When monoclinic CdO5Zn4 in Cm (under biaxial strain of +1.6% in the (001) plane) is calculated with PBEsol (remark: doubtful: the gap is so narrow that the bands may be inverted), the reciprocal of the direction-averaged inverse hole effective mass is 0.155 mₑ.
When tetragonal InN4Sc2Y in P4mm is calculated with mBJ, the electron effective mass m* is 0.42 mₑ.
When B2 AlPd in Pm-3m is calculated with MEAM (force field), the volume per atom is 13.2 A^3/atom.
When cubic CePdSn in F-43m is calculated with r2SCAN, the lowest optical-branch frequency at the BZ center (negative for an imaginary mode) is 108.5 cm^-1.
When monoclinic GeSi3TiV in C2 is calculated with PBE, the calculated band gap is 0.00 eV.
When tetragonal CuI2O2Sr2 in I4/mmm ([110] axis strained uniaxially by -0.8%) is calculated with PBE+D3(BJ), the calculated band gap is 0.00 eV.
When Hf3ZrO8 in Cmmm is calculated with PBEsol, the calculated direct gap E_g,dir is 3.456 eV.
We ran PBEsol on orthorhombic HgMg2O3 in Immm (remark: doubtful: the gap is so narrow that the bands may be inverted) and found that its electron effective mass m* is 0.19 mₑ.
We ran r2SCAN+D4 on a free-standing 2D crystal of S3Sb2 (biaxially strained in plane by -2%) and found that its ionisation energy is 6.27 eV.
When zircon-type O4VY ([110] axis strained uniaxially by +3%) is calculated with PBEsol, the avg. transverse strain ε_T is -1.233 %.
When trigonal As2B3N2Sb in P3m1 is calculated with LDA, the volume per atom is 12.5 A^3/atom.
We ran WC on cubic perovskite O3PbTi and found that its reciprocal of the direction-averaged inverse hole effective mass is 0.415 mₑ.